Within BEEF-vdW, Ag₂GeSSe₂ (No. 36) is found to have an onset of strong absorption (10 per μm) of 1.237 eV, a reflectance at 589 nm of 29.46 %, a refractive index at 589 nm of 2.944, an extinction coefficient at 589 nm of 1.068, a refractive index at 193 nm of 2.010 and an extinction coefficient at 193 nm of 1.588.